First-principles data

[HSE06] complex of Hf_Mo and a nearby H adatom in unsupported monolayer 2H-MoS2 (remark: the same atoms are lower as another defect; such values missed their lab check): transition level ε(0/+) measured from the VBM = -0.03 eV, transition level ε(0/+) measured down from the CBM = 2.26 eV, position of the +1/0 defect transition level relative to E_vac = -6.41 eV, transition level ε(−/0) measured from the VBM = 0.89 eV, transition level ε(−/0) measured down from the CBM = 1.33 eV, position of the 0/-1 defect transition level relative to E_vac = -5.48 eV
[r2SCAN+rVV10] isolated molybdenum adatom on an unsupported 2H-MoSe2 monolayer (remark: the same atoms are lower as another defect; such values missed their lab check): transition level ε(2−/−) measured from the VBM = 1.93 eV, transition level ε(2−/−) measured down from the CBM = -0.36 eV, position of the -1/-2 defect transition level relative to E_vac = -3.65 eV
[HSE06] β-Ga2O3 in C2/m, vacancy of Ga next to a vacancy of O, in its lowest form at each charge (remark: not checked against measurements): transition level ε(−/0) measured from the VBM = 1.88 eV, pressure coefficient of the (0/-1) transition level relative to the valence band maximum = 17 meV/GPa, shift per unit pressure of the (0/-1) trap depth measured from the conduction band edge, E_C − E_T = 29 meV/GPa
[G0W0@r2SCAN + r2SCAN relaxation energies] rhombohedral YOF in R-3m, #166, S dopant on an O site (remark: an unsure finite-size correction; the host's gap may be too narrow; not converged with the cell's size; not checked against measurements): transition level ε(4+/6+) measured from the VBM = 1.58 eV, transition level ε(2+/4+) measured from the VBM = 1.55 eV
[DD-RSH-CAM] zinc-blende InP, Ta interstitial defect (remark: a lower state may be missing; spin-orbit coupling matters here, and is left out; less sure for a partly filled d or f shell; this method missed its lab check): transition level ε(+/2+) measured from the VBM = 1.37 eV, transition level ε(+/2+) measured down from the CBM = 0.08 eV
[r2SCAN with HSE06 band edges] ZnInGaO4 in R3m, #160, Rh dopant on a Zn site (remark: less sure for a partly filled d or f shell; an unsure finite-size correction; the host's gap may be too narrow): transition level ε(2+/3+) measured from the VBM = 0.83 eV, transition level ε(2+/3+) measured down from the CBM = 2.19 eV
[HSE06] monoclinic ZrO2 in P21/c, F on O's site next to interstitial F, in its lowest form at each charge (remark: not checked against measurements): transition level ε(0/+) measured from the VBM = 0.72 eV, pressure coefficient of the (+1/0) transition level relative to the valence band maximum = -20 meV/GPa, shift per unit pressure of the (+1/0) trap depth measured from the conduction band edge, E_C − E_T = 17 meV/GPa
[HISS] wurtzite GaN in P63mc, #186, Pt interstitial defect, total spin moment of 1 μB in the +1 charge state and 0 μB in the 0 charge state (remark: this method missed its lab check): transition level ε(0/+) measured from the VBM = 1.52 eV, transition level ε(0/+) measured down from the CBM = 2.54 eV
[HSE06] HfO2 in P42/nmc, Bi on Hf's site (remark: spin-orbit coupling matters here, and is left out; the host's gap may be too narrow; this method missed its lab check): transition level ε(−/+) measured from the VBM = 2.14 eV, transition level ε(−/+) measured down from the CBM = 4.17 eV
[HSE06] alpha-GeSe, Ni dopant on a Ge site (remark: less sure for a partly filled d or f shell; this method missed its lab check): transition level ε(−/0) measured from the VBM = 0.61 eV, transition level ε(−/0) measured down from the CBM = 0.75 eV
[r2SCAN+rVV10+SOC] isolated Pd adatom on an unsupported 1T-SnS2 monolayer (remark: such values missed their lab check): transition level ε(+/2+) measured from the VBM = -0.09 eV, transition level ε(+/2+) measured down from the CBM = 2.04 eV, position of the +2/+1 defect transition level relative to E_vac = -7.20 eV, transition level ε(0/+) measured from the VBM = 0.60 eV, transition level ε(0/+) measured down from the CBM = 1.35 eV, position of the +1/0 defect transition level relative to E_vac = -6.51 eV
[r2SCAN+rVV10] W-site Mo paired with a neighbouring S vacancy in free-standing ML 2H-WS2 (remark: such values missed their lab check): transition level ε(−/0) measured from the VBM = 1.63 eV, transition level ε(−/0) measured down from the CBM = 0.34 eV, position of the 0/-1 defect transition level relative to E_vac = -4.32 eV
[r2SCAN with HSE06 band edges + a hydrogenic model with r2SCAN's band mass] cubic SrTiO3, Sb dopant on a Ti site (remark: the host's gap is unsure; this method missed its lab check): transition level ε(0/+) measured from the VBM = 3.33 eV, transition level ε(0/+) measured down from the CBM = 0.00 eV
[dielectric-dependent range-separated hybrid r2SCAN] Si_Hf in free-standing monolayer 1T-HfS2 (remark: one charge is never the lowest in HSE06 (negative U); such values missed their lab check): transition level ε(+/2+) measured from the VBM = 0.80 eV, transition level ε(+/2+) measured down from the CBM = 2.26 eV, position of the +2/+1 defect transition level relative to E_vac = -6.70 eV, transition level ε(0/+) measured from the VBM = 0.39 eV, transition level ε(0/+) measured down from the CBM = 2.66 eV, position of the +1/0 defect transition level relative to E_vac = -7.10 eV
[r2SCAN+rVV10+SOC] Al substitutional at the W site of freestanding single-layer 2H-WSe2 (remark: such values missed their lab check): transition level ε(0/+) measured from the VBM = -0.23 eV, transition level ε(0/+) measured down from the CBM = 1.64 eV, position of the +1/0 defect transition level relative to E_vac = -5.32 eV, transition level ε(−/0) measured from the VBM = 0.70 eV, transition level ε(−/0) measured down from the CBM = 0.71 eV, position of the 0/-1 defect transition level relative to E_vac = -4.39 eV
[r2SCAN with HSE06 band edges] HfZrO4 in P-1, #2, Fe interstitial defect, atomically ordered alloy (remark: a lower state may be missing; less sure for a partly filled d or f shell; the host's gap may be too narrow): transition level ε(2+/3+) measured from the VBM = 2.11 eV, transition level ε(2+/3+) measured down from the CBM = 3.27 eV, transition level ε(+/2+) measured from the VBM = 3.19 eV, transition level ε(+/2+) measured down from the CBM = 2.19 eV, transition level ε(0/+) measured from the VBM = 4.19 eV, transition level ε(0/+) measured down from the CBM = 1.19 eV